First-principles data

- a Ga vacancy near the interface of pseudomorphic Al0.5Ga0.5N on GaN(0001), 6.2 Å into the GaN from interface 1, the Ga face, (0001), of GaN against Al0.5Ga0.5N, at a site bonded to 4 N: TASK (remark: one site in one model; shallow levels aren't counted; the defect moves or rebonds away from this site) equilibrium charge state with E_F = E_VBM of GaN 3 e, charge state with the lowest formation energy for E_F at the CBM of GaN -3 e
- the reactant complex of the gas-phase protolysis VCl4 + (CH3)2NNH2 → V(CH3N(CH3)NH)Cl3 + HCl, doublet: r2SCAN-D4//ωB97X-D3(BJ) (remark: not checked against measurements) H_rel (298 K, separated reactants as zero) -74.0 kJ mol⁻¹